DFT results

At the r2SCAN level, Sr2BN2I in P21/m shows an electron mass (along b) of 0.36 m_e, an electron mass (at 11° from [101]) of 0.37 m_e and an electron mass (at 25° from [10−1]) of 0.39 m_e.

At the r2SCAN level, orthorhombic ZnSiO$_{3}$ (zinc metasilicate) in #61 shows an electron mass (along a) of 0.41 m_e, an electron mass (along b) of 0.43 m_e and an electron mass (along c) of 0.45 m_e.

At the r2SCAN level, monoclinic Ni$_{2}$SrS$_{4}$ in #11 shows an electron mass (at 16° from the normal to the bc plane) of 0.57 m_e, an electron mass (along b) of 1.5 m_e and an electron mass (at 16° from c) of 1.6 m_e.

According to r2SCAN, Li3Mg2TaO6 in C2/m has an electron mass (along b) of 1.2 m_e, an electron mass (at 4° from [101]) of 1.3 m_e and an electron mass (at 4° from [10−1]) of 3.7 m_e.

At the r2SCAN+rVV10 level, BaInAsO in Pmc21 shows an electron mass (along a) of 0.12 m_e, an electron mass (along b) of 0.41 m_e and an electron mass (along c) of 0.66 m_e.

According to r2SCAN+rVV10, monoclinic UK$_{2}$RbS$_{4}$ in #10 has an electron mass (along b) of 8.2 m_e and an electron mass (at 2° from [101]) of 50 m_e.

According to r2SCAN+rVV10, triclinic Pu$_{2}$Li$_{3}$Br$_{8}$ in #2 has an electron mass (at 4° from b) of 48 m_e.

At the r2SCAN+rVV10 level, monoclinic CaSbS$_{2}$Br in #12 shows an electron mass (along b) of 0.18 m_e, an electron mass (at 11° from the normal to the ab plane) of 1.1 m_e and an electron mass (at 11° from a) of 9.9 m_e.

At the r2SCAN+rVV10 level, monoclinic AgTlLiBr$_{3}$ in #11 shows an electron mass (at 16° from c) of 0.51 m_e, an electron mass (along b) of 0.66 m_e and an electron mass (at 16° from the normal to the bc plane) of 1.5 m_e.

At the r2SCAN+U level, triclinic VTiO$_{4}$ in #1 shows an electron mass (at 10° from [111]) of 1.4 m_e, an electron mass (at 17° from b) of 3.3 m_e and an electron mass (at 18° from [10−1]) of 30 m_e.

At the r2SCAN+rVV10 level, tetragonal Bi$_{5}$AuCa$_{8}$ in #82 shows an electron mass (in the ab plane) of 1.2 m_e and an electron mass (along c) of 1.7 m_e.

According to r2SCAN, tetragonal W$_{4}$LaNa$_{5}$O$_{16}$ in #88 has an electron mass (in the ab plane) of 6.1 m_e and an electron mass (along c) of 10 m_e.

According to r2SCAN+rVV10, monoclinic Tl$_{4}$Sb$_{2}$S$_{5}$ in #8 has an electron mass (at 2° from [10−1]) of 0.31 m_e, an electron mass (at 4° from [101]) of 0.75 m_e and an electron mass (along b) of 1.5 m_e.

According to r2SCAN, trigonal BiBaIO$_{6}$ in #149 has an electron mass (in the ab plane) of 2.5 m_e and an electron mass (along c) of 2.7 m_e.

At the r2SCAN level, HgIr2O6 in C2/m shows an electron mass (along a) of 0.80 m_e, an electron mass (along b) of 4.1 m_e and an electron mass (normal to the ab plane) of 5.0 m_e.

At the r2SCAN+U+rVV10 level, trigonal MnSiF$_{6}$·6H$_{2}$O in #147 shows an electron mass (in the ab plane) of 0.57 m_e and an electron mass (along c) of 0.56 m_e.

According to r2SCAN, orthorhombic CsOCN (caesium cyanate) in #46 has an electron mass (along b) of 0.52 m_e, an electron mass (along c) of 0.53 m_e and an electron mass (along a) of 0.58 m_e.

According to r2SCAN, monoclinic Pu$_{2}$Fr$_{2}$O$_{7}$ in #12 has an electron mass (along b) of 3.4 m_e and an electron mass (along a) of 37 m_e.

At the r2SCAN level, orthorhombic CuLiCs$_{2}$H$_{4}$ in #70 shows an electron mass (along a) of 0.40 m_e, an electron mass (along b) of 0.44 m_e and an electron mass (along c) of 0.50 m_e.

At the r2SCAN+rVV10 level, rhombohedral Lu$_{2}$Cs$_{3}$Cl$_{9}$ in #167 shows an electron mass (in the ab plane) of 7.5 m_e and an electron mass (along c) of 1.6 m_e.

According to r2SCAN, tetragonal ZnCdO$_{2}$ in #115 has an electron mass (in the ab plane) of 0.10 m_e and an electron mass (along c) of 0.13 m_e.

At the r2SCAN+rVV10 level, orthorhombic PuZnKTe$_{3}$ in #63 shows an electron mass (along c) of 1.8 m_e and an electron mass (along a) of 6.7 m_e.

At the r2SCAN level, tetragonal WAl$_{6}$Ca$_{4}$O$_{16}$ in #82 shows an electron mass (in the ab plane) of 0.56 m_e and an electron mass (along c) of 0.55 m_e.

At the r2SCAN+rVV10 level, tetragonal SrBa$_{4}$Te$_{5}$ in #139 shows an electron mass (in the ab plane) of 0.33 m_e and an electron mass (along c) of 0.72 m_e.